When TiAl (tetragonal P4/mmm) is measured, a = 2.826, c = 4.074 Å (phase in multiphase Dy-doped Ti-Al alloy, XRD Rietveld refinement). When TiAl (γ, tetragonal, P4/mmm) is measured, the density is 3.84 g/cm³. PBEsol predicts that gamma-titanium monoaluminide (periodic 1/1 multilayer) has a ρ_calc of 3.942 g/cm^3, an average nearest-neighbor distance of 2.797 Å, a lattice constant a of 2.797 Å, a lattice parameter c of 4.031 Å, an average distance from Al to its 12 nearest neighbors of 2.815 Å and an average distance from Ti to its 12 nearest neighbors of 2.815 Å.
PBE predicts that Mn2FeCoPt2Ni2 [P4mm] (periodic 1/1 multilayer) has a net magnetization of 1.68 μB per atom.
LDA predicts that a free-standing 2D crystal of molybdenum(IV) telluride (MoTe2) (two monolayers stacked with a 180° twist, tellurium over hollow sites) has an IP of 5.08 eV.
PET-MAD-S 1.6+D3(BJ) (machine-learned potential) gives Sb2SSeI2 [Pmn2_1] a compression modulus of 20 GPa.